Calculated properties

Ru<sub>2</sub>TiAl [P4/mmm] by revPBE (remark: doubtful: it includes the strain energy of another functional's geometry) -> energy of mixing from RuAl and RuTi in the Pm-3m structure -47.22 meV/atom